{"compound": "monoclinic Li2O3Ta", "space_group": "C2/m", "system": "electrons as charge carriers", "method": "HSE06 + SOC", "Seebeck coefficient S at T = 600 K and doping concentration 1e+18 cm⁻³ [μV/K]": -718, "Seebeck coefficient S at T = 600 K and doping concentration 1e+19 cm⁻³ [μV/K]": -520, "Seebeck coefficient S at T = 600 K and doping concentration 1e+20 cm⁻³ [μV/K]": -323, "Seebeck coefficient S at T = 600 K and doping concentration 1e+21 cm⁻³ [μV/K]": -135}
{"compound": "rhombohedral BaGe7P12", "space_group": "R-3", "system": "free holes", "method": "r²SCAN + SOC", "remark": "The undoped crystal's own electrons and holes change the coefficient by 10 μV/K or more up to 10¹⁸ per cm³ at 900 K, and the second set's often at heavier doping and lower temperature too. Those values hang on the gap, and on giving electrons and holes the same relaxation time. r2SCAN usually makes a gap too narrow. HSE06 gives these bands a gap of 1.62 eV", "Seebeck coefficient S at T = 600 K and doping concentration 1e+18 cm⁻³ [μV/K]": 632, "Seebeck coefficient S at T = 600 K and doping concentration 1e+19 cm⁻³ [μV/K]": 434, "Seebeck coefficient S at T = 600 K and doping concentration 1e+20 cm⁻³ [μV/K]": 247, "Seebeck coefficient S at T = 600 K and doping concentration 1e+21 cm⁻³ [μV/K]": 102}
{"compound": "Ca4Nb2O9", "space_group": "P21/c", "system": "electrons", "method": "HSE06 + SOC", "Seebeck coefficient S at T = 600 K and doping concentration 1e+18 cm⁻³ [μV/K]": -690, "Seebeck coefficient S at T = 600 K and doping concentration 1e+19 cm⁻³ [μV/K]": -492, "Seebeck coefficient S at T = 600 K and doping concentration 1e+20 cm⁻³ [μV/K]": -300, "Seebeck coefficient S at T = 600 K and doping concentration 1e+21 cm⁻³ [μV/K]": -130}
{"compound": "trigonal BaO8V2Zr", "space_group": "P-3m1", "system": "free holes", "method": "r²SCAN + SOC", "Seebeck coefficient S at T = 600 K and doping concentration 1e+18 cm⁻³ [μV/K]": 734, "Seebeck coefficient S at T = 600 K and doping concentration 1e+19 cm⁻³ [μV/K]": 536, "Seebeck coefficient S at T = 600 K and doping concentration 1e+20 cm⁻³ [μV/K]": 340, "Seebeck coefficient S at T = 600 K and doping concentration 1e+21 cm⁻³ [μV/K]": 168}
{"compound": "triclinic potassium amidozincate", "space_group": "P-1", "system": "electrons as charge carriers", "method": "HSE06 + SOC", "Seebeck coefficient S at T = 600 K and doping concentration 1e+18 cm⁻³ [μV/K]": -482, "Seebeck coefficient S at T = 600 K and doping concentration 1e+19 cm⁻³ [μV/K]": -286, "Seebeck coefficient S at T = 600 K and doping concentration 1e+20 cm⁻³ [μV/K]": -116}
{"compound": "Ag2GaBSe4", "space_group": "I-4", "system": "electrons", "method": "r²SCAN + SOC", "Seebeck coefficient S at T = 600 K and doping concentration 1e+18 cm⁻³ [μV/K]": -328, "Seebeck coefficient S at T = 600 K and doping concentration 1e+19 cm⁻³ [μV/K]": -150, "Seebeck coefficient S at T = 600 K and doping concentration 1e+20 cm⁻³ [μV/K]": -48}
{"compound": "hexagonal As2NiZr2", "space_group": "P63/mmc", "system": "electrons as charge carriers", "method": "HSE06 + SOC", "Seebeck coefficient S at T = 600 K and doping concentration 1e+18 cm⁻³ [μV/K]": -25, "Seebeck coefficient S at T = 600 K and doping concentration 1e+19 cm⁻³ [μV/K]": -25, "Seebeck coefficient S at T = 600 K and doping concentration 1e+20 cm⁻³ [μV/K]": -26, "Seebeck coefficient S at T = 600 K and doping concentration 1e+21 cm⁻³ [μV/K]": -33}
{"compound": "monoclinic Br6Pb2Pd", "space_group": "P21/c", "system": "free holes", "method": "r²SCAN + SOC", "remark": "The undoped crystal's own electrons and holes change the coefficient by 10 μV/K or more up to 10¹⁸ per cm³ at 900 K, and the second set's often at heavier doping and lower temperature too. Those values hang on the gap, and on giving electrons and holes the same relaxation time. r2SCAN usually makes a gap too narrow. HSE06 gives these bands a gap of 2.34 eV", "Seebeck coefficient S at T = 600 K and doping concentration 1e+18 cm⁻³ [μV/K]": 739, "Seebeck coefficient S at T = 600 K and doping concentration 1e+19 cm⁻³ [μV/K]": 541, "Seebeck coefficient S at T = 600 K and doping concentration 1e+20 cm⁻³ [μV/K]": 342, "Seebeck coefficient S at T = 600 K and doping concentration 1e+21 cm⁻³ [μV/K]": 137}